Simulation summary

When Sn5Ge2Si3 (Imm2) is calculated with DFT (PBEsol), the formation energy is 0.12 eV per atom.
We ran r2SCAN meta-GGA on Cd2Hg4STe5 (P3m1) (uniaxial [1-100] strain of +0.5%) and found that its volume is 33.8 Å³ per atom.
We ran optPBE-vdW on Sr4SbBiO (I4mm) and found that its formation energy is -1.66 eV per atom.
When scandium(III) selenide (Sc2Se3) (Pnma) (+4.5% biaxial strain parallel to (001)) is calculated with r2SCAN meta-GGA (remark: without LO-TO splitting), the highest zone-center phonon is 270 cm⁻¹.